| compound | space group | functional | principal EFG component V_zz at the K site [×10²¹ V/m²] | η of the EFG at K | K quadrupolar coupling constant C_Q (absolute value) [MHz] | maximum potassium nuclear quadrupole resonance (NQR) frequency [MHz] | principal EFG component V_zz at the Ce site [×10²¹ V/m²] | η of the EFG at Ce |
|---|---|---|---|---|---|---|---|---|
| K2CeSi6O15 | C2/c | r2SCAN | 1.18 | 0.51 | 1.72 | 0.897 | 8.30 | 0.28 |